DFT results

Q: What does r2SCAN with spin–orbit coupling give for C13H16N4O3 (space group P-1)?
A: The valence-band spin splitting Δv is 0.00 meV, the valence-band linear Rashba/Dresselhaus spin-splitting coefficient is 0.00 eV Å, the conduction-band spin splitting Δc is 0.00 meV and the conduction-band spin-splitting constant α is 0.00 eV Å.